Simulation summary

Within r2SCAN, CaMnTi2N4 (space group Cmcm) is found to have a magnetic moment of 0.0 Bohr magnetons per atom.

Within r2SCAN+rVV10, Rb3HCl2 (space group P-3m1) is found to have a distance to the convex hull of 12 meV/atom, an energy of cohesion of 2.84 eV/atom and a crystallographic density Dx of 2.81 g/cm³.

Within r2SCAN+rVV10, Ba3Te2 (space group R-3m) is found to have a Fermi-level DOS projected onto Ba 5d orbitals (per eV per Ba atom) of 0.47, a Fermi-level DOS projected onto Te 5s orbitals (per eV per Te atom) of 0.004 and a Fermi-level DOS projected onto Te 5p orbitals (per eV per Te atom) of 0.027.

The Mössbauer signal from 121Sb nuclei in Ta2NbSb (space group P4_2/mmc) was studied in r2SCAN, where its antimony isomer shift referenced to InSb equals 3.64 mm/s, its nuclear quadrupole coupling constant of antimony equals -0.74 mm/s, its Sb-site Vzz equals 1.69 ×10²¹ V/m² and its Sb quadrupolar asymmetry parameter ηQ equals 0.59.

CsGa3S5 (space group P2_1/c) was studied in r2SCAN+rVV10, where its average Bader volume of Cs equals 37.9 Å³, its average Bader volume of Ga equals 12.5 Å³ and its average Bader volume of S equals 31.5 Å³.

Within r2SCAN+rVV10, BaAg4Sb3 (space group P4/mmm) is found to have a crystallographic density Dx of 7.61 g/cm³.

Within r2SCAN+rVV10, Rb6Ba4Cu12Se13 (space group Im-3) is found to have a density of states effective mass for electrons of 0.21 mₑ, an effective DOS Nc (T = 300 K) of 2.4e+18 per cm³, a CB1–CB2 separation of 1.29 eV, an effective mass of a hole (m*h) of 4.2 mₑ, a valence band DOS mass of 6.2 mₑ and an effective valence band density of states (300 K) of 3.9e+20 per cm³.

Na3CeAc2S6 (space group C2/m) was studied in HSE06, where its calculated VBM–CBM gap equals 3.1 eV.

Within r2SCAN, Ti2Mo5 (space group R-3m) is found to have a Fermi-level DOS projected onto Ti 3d orbitals (per eV per Ti atom) of 0.87 and a Fermi-level DOS projected onto Mo 4d orbitals (per eV per Mo atom) of 0.51.

Within r2SCAN+rVV10, Rb4EuBr6 (space group R-3c) is found to have a nearest-neighbour bond length d(Eu–Br) of 2.99 Å and a nearest-neighbour bond length d(Rb–Br) of 3.39 Å.

Within r2SCAN, Ti8PtAu3 (space group P4/mmm) is found to have a density of states at the Fermi level of 0.43 per eV per atom.

Within r2SCAN+U+rVV10, Rb2MnFeBr6 (space group C2/m) is found to have a V/N of 29 Å³ per atom.